Computed values

crystal & symmetry & system & experiment & method & remark & result \\
\hline
SrPd3P2 (001) surface & C2/m & - & - & RPBE & - & specific surface energy 0.73 J m⁻² \\
rhombohedral As2Te3 (0001) surface & - & - & - & r2SCAN+rVV10 & - & IP 4.99 eV \\
MoTeSe & P-3m1 & (0001) surface & - & r2SCAN+rVV10 & - & specific surface energy 0.19 J m⁻² \\
InGaAl2O6 (100) surface & C2/m & - & - & band alignment in G0W0 (on r2SCAN's bands) & - & ionisation potential of the most stable crystal face from one-shot GW 8.50 eV; electron affinity χ of the lowest-energy surface from G_0W_0 3.31 eV \\
CrHf7Zr8O32 & I-42m & - & - & r2SCAN & the magnetic order is undecided & maximum magnetic moment on an individual atom 1.58 Bohr magnetons; μ0M 0.04 T; energetic preference for ferromagnetism over the lowest-lying alternative ordering 0.0 meV per magnetic atom \\
MnGa2 (110) surface & P4/mmm & - & - & r2SCAN & - & vacuum work function 3.86 eV \\
HfZr4C4 & P-1 & - & - & r2SCAN & - & heat of formation -0.97 eV per atom \\
Ca7ZnV8O16 & C2/m & - & - & r2SCAN & - & rigidity modulus 93 GPa; Young's modulus of elasticity 232 GPa \\
Ba3SnO4 & Pmn21 & (301) surface & - & r2SCAN & may be polar & specific surface energy 0.48 J m⁻² \\
Ra3Er2O5I2 & I4/mmm & - & - & HSE06 & 4f levels left out & computed E_gap 5.06 eV \\
LiNbO3-type ZnSnO3 & R3c & Ni interstitial & - & the study of a defect (r2SCAN, against HSE06's band edges) & - & defect formation energy for a midgap Fermi level, minimized over the allowed atomic chemical potentials -0.65 eV; midgap interstitial formation energy E_form relative to the elemental phase -0.65 eV \\
Cr4Al & I4/m & - & - & r2SCAN & - & volume per atom 13.2 Å³/atom \\
Pb24O23S (001) surface & Amm2 & - & - & r2SCAN+rVV10 & - & specific surface energy 0.18 J m⁻² \\
Cu2GeTe3 & Imm2 & - & Cu2GeTe3 (phase not stated): formation enthalpy -92 kJ/mol (298 K, EMF) & r2SCAN & - & heat of formation -0.12 eV per atom \\
Tl3BSe3 & P21/m & non-spin-polarized & - & r2SCAN+rVV10 & - & heat of formation -0.38 eV per atom \\
AgSn2Se3 (021) surface & C2/m & - & - & r2SCAN+rVV10 & - & specific surface energy 0.46 J m⁻² \\
Al2GeS (102) surface & I-42d & - & - & r2SCAN & - & specific surface energy 0.82 J m⁻² \\
Ca2Pd2Bi & Immm & - & - & r2SCAN+rVV10 & - & calculated density 7.21 g/cc; cohesive energy (E_coh) 3.96 eV per atom; total density of states (TDOS) at EF 0.35 per eV per atom \\
GdHCl2 (10-1) surface & P21/m & - & - & r2SCAN+rVV10 & - & specific surface energy 0.26 J m⁻² \\
PaMnSi2 (170) surface & Cmcm & - & - & r2SCAN+rVV10 & - & specific surface energy 1.73 J m⁻² \\
Na2CaSi4 & R-3m & - & - & r2SCAN & - & calculated density 1.92 g/cc; energy relative to the most stable decomposition products 41 meV/atom; cohesive energy (E_coh) 3.46 eV per atom; total density of states (TDOS) at EF 0.11 per eV per atom \\
RbAlTe2 & I4/mcm & - & - & r2SCAN+rVV10 & - & calculated density 4.49 g/cc; energy relative to the most stable decomposition products -85 meV/atom; cohesive energy (E_coh) 3.34 eV per atom \\
Sc2C & R-3m & non-spin-polarized & - & r2SCAN & - & heat of formation -0.57 eV per atom \\
tetragonal CsReO4 & I41/amd & - & - & r2SCAN & - & magnetization M 0.00 Bohr magnetons per atom \\
Ta2Pd3Se8 & Pbam & - & - & HSE06 & - & computed E_gap 1.15 eV \\
CaAg4Zn7In4Te16 & I-4 & no spin & - & HSEsol & - & computed E_gap 1.54 eV \\
K8Li8Pb7AlF48 & P312 & - & - & r2SCAN & - & heat of formation -2.67 eV per atom \\
SrICl & Pnma & interstitial H & - & r2SCAN+rVV10, against HSE06's band edges & - & energy separation between the deepest defect level and the nearest band edge 2.17 eV; EC − ED 2.17 eV; EA − EV 2.62 eV; E_f(H_i⁺, EF = E_VBM) 0.25 eV \\
Sn7MoO16 & C2 & - & - & PBEsol & - & magnetization M 0.00 Bohr magnetons per atom \\
1T-TiSe2 & - & - & - & r2SCAN+rVV10 & - & particle elongation (Gibbs–Wulff construction) 1; equilibrium crystal shape (ECS) flatness 3.14; largest {hkl} Wulff area fraction 58 %; area-weighted mean surface energy from the Wulff construction 0.37 J m⁻²; formation energy at a particle size of 5 nm -1.223 eV per atom; particle sphericity from the Wulff construction 0.75 \\
SrPbO2 & C2/c & - & - & r2SCAN & - & calculated density 7.62 g/cc; energy relative to the most stable decomposition products 26 meV/atom; cohesive energy (E_coh) 4.66 eV per atom \\
Sm2O3 & Immm & - & - & r2SCAN+rVV10 & 4f moments left out & magnetization M 0.00 Bohr magnetons per atom \\